{"formula": "Sn3C2Ge", "sg": "No. 186", "xc": "MACE-MPA-0 (machine-learned potential)", "remark": "doubtful: it includes the strain energy of another functional's geometry", "ΔHf [eV/atom]": 0.66}